Al2CuIr (Cmme), neutral copper-on-aluminum antisite defect (14-fold site), calculated in a cell of 32 atoms
functional: HSE06
density of states within about 0.4 eV of the Fermi level: 0.142 states/eV per atom

Co4Mo4GeSi3 (C2), substitutional arsenic on the silicon site (site 1 of 2), substitution level 1/9
functional: r²SCAN+SOC
density of states within about 0.4 eV of the Fermi level: 0.647 states/eV per atom